* diamond (C), interstitial Zn, charge state -1, 1 unpaired electron: HSE06 (partly with r²SCAN force constants) + T-matrix (remark: not checked against measurements; leaves out scattering by the defect's spin or reorientation; from a small supercell, whose images affect the defect strongly) lowest resonant phonon-scattering frequency (sharp or broad, from the scattering phase shifts) 7.0 THz
* Ta (Im-3m), interstitial Ta at the ⟨100⟩ edge dislocation, Burgers vector ⟨100⟩, line along ⟨011⟩, glide plane (011), one defect per 9.3 Å of line: RPBE on PBEsol geometries (remark: the same calculation in r2SCAN missed its lab check; may not be converged with the cell's size) binding energy to the dislocation (positive if they attract) 5.04 eV
* single Sr atom on free-standing ML 1T-PtSe$_2$ with a top-bottom Se vacancy pair at the shortest possible separation: rev-vdW-DF2 on r²SCAN+rVV10 geometries (remark: not checked against measurements; leaving the opening costs more) barrier to pass through the sheet from where it lands 1.60 eV
* 3C-SiC, substitutional Fe impurity at the Si site, 3C polytype, charge +2, spin 1, about Td symmetry, nucleus: C with 4 Si at 1.87 to 1.90 Å, 3.62 Å from the atom with the most spin, mean of 12 alike: PBEsol on HSE06 geometries (remark: may be spin-contaminated) isotropic ¹³C hyperfine coupling a 0.51 MHz, axial ¹³C hyperfine coupling b (A∥ = a + 2b) 0.82 MHz, net spin on the atom (in its Voronoi cell) 0.006 electrons